Computed values

Q: What does PBEsol on r2SCAN geometries give for one impact of a neutral 4 eV Xe atom on bare Pt(111) (incident at 45° from the normal, on a line that passes 1.08 Å from Pt at the top and 1.87 Å from Pt at the top, slab at 0 K, at the moment of the greatest force on the projectile) (remark: not checked against measurements; one trajectory, not a mean)?
A: The potential energy (relative to the slab at rest and the projectile far away) is 1.06 eV.

Task: estimate the r2SCAN+rVV10 on r2SCAN geometries result for one impact of a neutral 15 eV He atom on bare W(100) slab (incident along the normal, on a line that passes 0.19 Å from W 1.5 Å below the top and 0.21 Å from W 4.7 Å below the top, slab at 0 K, at the moment of the greatest force on the projectile) (remark: not checked against measurements; one trajectory, not a mean).
Answer: potential energy (relative to the slab at rest and the projectile far away) 13.91 eV

Task: estimate the r²SCAN result for one impact of a neutral 5 eV Cl atom on bare silicon (100) with p(2×2) dimer buckling (at normal incidence, aiming point 0.1 Å from the highest Si atom, line of incidence 0.10 Å from surface Si and 1.82 Å from Si at a depth of 1.4 Å, substrate at 0 K, when the force on the projectile peaks) (remark: not checked against measurements; one trajectory, not a mean).
Answer: potential energy (relative to the slab at rest and the projectile far away) 0.25 eV